r²SCAN on HSE06 geometries gives Ni_Si in 3C-silicon carbide (3C polytype, charge 0, spin 1, about Cs symmetry, nucleus: Si with 4 C at 1.88 to 1.90 Å, 3.09 Å from the atom with the most spin) a Voronoi atomic spin population ρ of 0.005 electrons.

DD-PBE0 on HSE06 geometries predicts that a nearest-neighbor Lu_Hf–W_Hf pair in baddeleyite-type hafnia (charge -1, spin 1, about C1 symmetry, nucleus: Hf with 7 O at 2.05 to 2.25 Å, 3.41 Å from the atom with the most spin) has a Voronoi atomic spin population ρ of 0.004 electrons.

DFT-HSE06 predicts that a nearest-neighbor Mg_Ga–V_P pair in zincblende gallium phosphide (charge +1, spin 1/2, about C3v symmetry, nucleus: P with 4 Ga at 2.32 to 2.39 Å, 2.32 Å from the atom with the most spin, mean of 3 alike) (remark: this charge is never the stable one) has a Voronoi atomic spin population ρ of 0.017 electrons, an atomic p spin population ρp (PAW sphere) of 0.007 electrons and a d-projected spin magnetization within the atom's PAW sphere of 0.001 electrons.

DD-PBE0 on HSE06 geometries predicts that a nearest-neighbor Pt_Si–Se_Si pair in diamond cubic silicon (Fd-3m) (charge 0, spin 1, about C3v symmetry, nucleus: Pt with 3 Si at 2.31 to 2.32 Å and 1 Se at 2.50 Å, part of the defect and with the most spin) (remark: the ground state is unsure; sensitive to the k-mesh) has a Voronoi atomic spin population ρ of 0.446 electrons.

PBEsol on HSE06 geometries gives a nearest-neighbor In_Ge–S_Ge pair in α-germanium (at the measured lattice, charge 0, spin 1/2, about C3v symmetry, nucleus: Ge with 3 Ge at 2.45 Å and 1 S at 2.47 Å, with the most spin, mean of 3 alike) (remark: the cell is far too small for this state; sensitive to the k-mesh) a Voronoi atomic spin population ρ of 0.081 electrons.